Calculated properties

ZrPtGe (Pnma) by MACE-MPA-0 (machine-learned potential) -> energy of formation -1.00 eV/atom
Hf3C2Sb (P63/mmc), neutral Hf vacancy (3-fold site), 48-atom cell by TASK -> density of states within about 0.4 eV of the Fermi level 0.301 states/eV per atom
Hf2MnIn (P4/mmm), (110) surface, 4.4 Å film by PET-OMat-S (machine-learned potential) -> surface energy 1.41 J/m2
Al2As5Sc4Se (P1, #1) by AM05 -> density of states within about 0.4 eV of the Fermi level 0.343 states/eV per atom